DFT results

La2MnCoSi2 [P-4m2] by DFT (PBEsol) → cell volume per atom 19.3 A^3/atom
TaNbCN [Pmm2], 2 + 2 superlattice by DFT (PBE) → heat of formation -0.71 eV per atom